DFT results

crystal & symmetry & system & method & remark & result \\
\hline
Pb5SSe2Te2 & Cm, #8 & antimony substitutional on tellurium (SbTe) (site 1 of 2), on 1 of 6 sublattice sites & r²SCAN+rVV10+SOC & doubtful: it includes the strain energy of another functional's geometry & substitution energy 1.4 eV \\
BP & - & (110)-cut slab, thickness of about 10 Å, with substitution of the outermost P by Sb & WC & - & work function 4.1 eV \\